First-principles data

At the HSE06 on r2SCAN geometries level, an H atom (neighbours Ga at 1.57 Å (which has 3 O), Ga at 1.85 Å (4 O); nearest O at 2.31 and 2.39 Å) at interstitial H (charge -1; as H on metal; nearest metals Ga at 1.6 Å, Ga at 1.9 Å, Ga at 2.8 Å, Ga at 2.9 Å and Ga at 2.9 Å) in amorphous-phase Ga2O3 (remark: such values missed their lab check, which had only other elements; a learned potential made the glass; usually not the lowest form at this charge) shows a ²H quadrupole coupling C_Q (eQV_zz/h) of 0.090 MHz and an asymmetry parameter η of the electric field gradient tensor of 0.14.
At the rev-vdW-DF2 on r2SCAN+rVV10 geometries level, one H2 molecule in vitreous Ta2O5 (bottleneck geometry for a single cell: centre to nearest atom of the empty glass 1.48 Å, ring composition 5 Ta and 5 O, shortest guest–glass separation H···O 2.12 Å) (remark: not checked against measurements; a learned potential made the glass) shows a permeation barrier (highest point on the lowest-barrier path through the glass, relative to the free gas) of 1.15 eV and an overall diffusion barrier along the optimal minimum-energy path (MEP) through the glass, referenced to the lowest-energy site of 1.18 eV.
At the DFT (r2SCAN) level, the O-site N dopant in amorphous InGaZnO (In/Ga/Zn = 1/2/1) (in place of an O atom that had three Ga neighbors at 1.88, 1.93 and 1.98 Å, Fermi level at the bottom of the conduction band, with 1/2 N2 and 1/2 O2 as references) (remark: a learned potential made the glass; not checked against measurements, and a related check on crystals missed; one site in one model; includes a lasting rearrangement of the glass) shows a formation energy of the defect in the -1 charge state of 3.69 eV.
At the DFT (r2SCAN) level, an O atom (bonded to 2 In, 1 Ga and 1 Zn; 2.82 Å from the defect) at an O vacancy holding two H (charge 0; as two H on metals; the missing O was bonded to 1 In and 3 Zn; nearest metals Zn at 1.9 Å, Zn at 1.9 Å, In at 2.1 Å, Zn at 2.2 Å and In at 3.6 Å) in In-Ga-Zn oxide (amorphous, 5:1:6 metal atomic ratio) (remark: not checked against measurements; a learned potential made the glass; with the core hole its sign may differ) shows an initial-state O 1s core-level binding energy shift relative to the O average in the defect-free film of 0.14 eV and a ΔE_B(O 1s, initial state) with respect to the same site in the defect-free cell of -0.04 eV.